{"compound": "hydrogen-terminated Si₀.₅Ge₀.₅ (100)-(2×1) with singly capped dimer atoms, modified by adding 4.9 × 10¹⁴ cm⁻² of HF", "system": "recoil ejection of H from the surface, kick along the outward normal to the H atom, which has 1 H-Ge bond to the surface and lies 0.91 Å below the highest atom, 1.22 nm² cell at 0 K, one trajectory after a recoil of 3.967 eV", "method": "r2SCAN molecular dynamics", "normal kinetic energy of the H atom at 2 fs [eV]": 3.33, "normal kinetic energy of the H atom at 4.31 fs [eV]": 2.06, "normal kinetic energy of the H atom at 7.27 fs [eV]": 0.99, "normal kinetic energy of the H atom at 11.77 fs [eV]": 0.47, "normal kinetic energy of the H atom at 17.25 fs [eV]": 0.27}